Computed values

According to r2SCAN+rVV10, dicobalt hexacarbonyl tert-butylacetylene adsorbed on fluorinated rutile TiO2(110), with 5.2 terminal F and 5.2 bridging F per nm² (coverage 0.65 per nm², intact) (remark: the gap nearly closes, so it's sensitive to the cell and method; the surface is metastable, as it has a lower form) has a shortest nonbonded distance from adsorbate H to surface Ti of 3.15 Å, a largest change in Co-C bond length on adsorption of 0.080 Å, a largest change in Co-Co bond length on adsorption of -0.061 Å and a largest change in C-C bond length on adsorption of -0.020 Å.